First-principles data

crystal & space group & case & method & remark & net spin magnetization integrated over the cell [Bohr magnetons] & largest on-site spin moment [Bohr magnetons] \\
\hline
La2W3O12 & C2/c & Fe substituting for W (4-fold site), 1 in 6 & r2SCAN+rVV10 & - & 2 & 1.324 \\
BaCu3O4 & Cmmm & selenium-for-copper substitution (site 2 of 2), substitution level 1/12 & vdW-DF2 & doubtful: the moment doesn't fit the electron count, so bands are partly filled on this k-mesh & 2.46 & 0.452 \\